a-Al$_{2}$O$_{3}$ (7.2 OH/nm²), surface Al atom (bonded to 5 O, and to F of the adsorbate; 2.1 Å below the adsorbate-free surface's top heavy atom) beside intact adsorbed CH2F2, adsorbed at an areal density of 0.90/nm² by r2SCAN on r2SCAN+rVV10 geometries (remark: one small patch, and a learned potential made the glass; the surface is metastable, as it has a lower form) → ground-state Bader charge of Al 2.52 e, Bader charge on Al in the core-hole state, including the charge of the hole 2.97 e